Calculated properties

harmonic transition-state theory on rev-vdW-DF2 predicts that SiH4(ad) + F(ad) → SiH3(ad) + HF(ad) on IrSi(011) (Si termination, b < a < c) (remark: this method missed its lab check on barriers) has a log₁₀(k1/s⁻¹), forward step, per site with θ = 1 for each adsorbed reactant, T = 200 °C of -5.6, a log₁₀(k1/s⁻¹), forward step, per site with θ = 1 for each adsorbed reactant, T = 300 °C of -2.6, a log₁₀(k1/s⁻¹), forward step, per site with θ = 1 for each adsorbed reactant, T = 400 °C of -0.5 and a log10 of the backward rate constant in site⁻¹ s⁻¹ at 300 °C and unit coverages of -0.6.

harmonic transition-state theory on RPBE//rev-vdW-DF2 predicts that the reaction Ru(dmpd)2* + H* → Ru(dmpd)* + Hdmpd* on Ru(10-15) (Hdmpd: 2,4-dimethyl-1,3-pentadiene, dmpd: 2,4-dimethylpentadienyl) (remark: only an estimate, as no saddle converged) has a log₁₀(k1/s⁻¹), forward step, per site with θ = 1 for each adsorbed reactant, T = 200 °C of -2.6, a log₁₀(k1/s⁻¹), forward step, per site with θ = 1 for each adsorbed reactant, T = 300 °C of 0.3, a log₁₀(k1/s⁻¹), forward step, per site with θ = 1 for each adsorbed reactant, T = 400 °C of 2.3 and a log10 of the backward rate constant in site⁻¹ s⁻¹ at 300 °C and unit coverages of -19.3.

harmonic transition-state theory on r2SCAN+rVV10//rev-vdW-DF2 predicts that CoHCl* + H* → CoCl* + H2* on CoAl(110) (Al/Co termination) (remark: the same calculation in rev-vdW-DF2 missed its lab check on barriers; the energy of spin polarization is rev-vdW-DF2's; the program warned about an electronic state; may be too high, as its change with spin is borrowed; only an estimate, as no saddle converged; the slab's lower magnetic state isn't used) has a log₁₀(k1/s⁻¹), forward step, per site with θ = 1 for each adsorbed reactant, T = 200 °C of 1.4, a log₁₀(k1/s⁻¹), forward step, per site with θ = 1 for each adsorbed reactant, T = 300 °C of 3.4, a log₁₀(k1/s⁻¹), forward step, per site with θ = 1 for each adsorbed reactant, T = 400 °C of 4.8 and a log10 of the backward rate constant in site⁻¹ s⁻¹ at 300 °C and unit coverages of 12.0.

harmonic transition-state theory on r2SCAN+rVV10//rev-vdW-DF2 predicts that HCOOH(a) → HCO(a) + OH(a) on fluorine-precovered molybdenum (110) at 10.7 F nm⁻² (surface cell area 1.12 nm²) (remark: the same calculation in rev-vdW-DF2 missed its lab check on clean surfaces' barriers; the layer rearranges into a higher form than its reference, and a lower one may exist; the layer has a lower arrangement that the search missed; the barrier may be too high, as the path starts above the reactants' lowest state) has a log10 of the forward rate coefficient in s⁻¹ at 200 °C of 7.9, a log10 of the forward rate coefficient in s⁻¹ at 300 °C of 8.8, a log10 of the forward rate coefficient in s⁻¹ at 400 °C of 9.5 and a log10 of the backward rate constant in site⁻¹ s⁻¹ at 300 °C and unit coverages of -6.6.

harmonic transition-state theory on r2SCAN+rVV10//rev-vdW-DF2 predicts that cyclo[C(CH2CH3)CH2CH2CH2CH2]* + * → cyclo[C(CH2CH3)CH2CH2CH2CH]* + H* over Ir(211) (remark: the same calculation in rev-vdW-DF2 missed its lab check on barriers) has a log10 of the forward rate coefficient in s⁻¹ at 200 °C of 13.0, a log10 of the forward rate coefficient in s⁻¹ at 300 °C of 13.1, a log10 of the forward rate coefficient in s⁻¹ at 400 °C of 13.1 and a log10 of the backward rate constant in site⁻¹ s⁻¹ at 300 °C and unit coverages of 1.9.

harmonic transition-state theory on RPBE//rev-vdW-DF2 predicts that the reaction Al(CH3CH(CH2)CH3)(MeCp)* → Al(MeCp)* + CH3CH(CH2)CH3* on Al/Sc-terminated Al3Sc(111) has a log10 of the forward rate coefficient in s⁻¹ at 200 °C of 5.2, a log10 of the forward rate coefficient in s⁻¹ at 300 °C of 6.5, a log10 of the forward rate coefficient in s⁻¹ at 400 °C of 7.4 and a log10 of the backward rate constant in site⁻¹ s⁻¹ at 300 °C and unit coverages of 3.0.

harmonic transition-state theory on optB88-vdW//rev-vdW-DF2 predicts that the reaction CC(O)CC(CF3)O* → CC(O)CC(CF2)O* + F* on Al-terminated θ-CuAl2(001) (remark: the same calculation in rev-vdW-DF2 missed its lab check on barriers; the surface itself rearranges) has a log10 of the forward rate coefficient in s⁻¹ at 200 °C of 10.5, a log10 of the forward rate coefficient in s⁻¹ at 300 °C of 10.8, a log10 of the forward rate coefficient in s⁻¹ at 400 °C of 11.0 and a log10 of the backward rate constant in site⁻¹ s⁻¹ at 300 °C and unit coverages of -4.2.

harmonic transition-state theory on optB88-vdW//rev-vdW-DF2 gives the decomposition of adsorbed cyclo[CH(SiCl3)CHCHCHCH] to surface-bound cyclopentadienyl and SiCl3 on the silicon-terminated (10-11) face of hexagonal MoSi2 (remark: the same calculation in rev-vdW-DF2 missed its lab check on barriers) a log10 of the forward rate coefficient in s⁻¹ at 200 °C of -5.1, a log10 of the forward rate coefficient in s⁻¹ at 300 °C of -1.8, a log10 of the forward rate coefficient in s⁻¹ at 400 °C of 0.6, a log10 of the backward rate constant in site⁻¹ s⁻¹ at 300 °C and unit coverages of -0.5 and a log10 of the fraction of gas-phase collisions with the surface that lead to reaction at 300 °C of -8.3.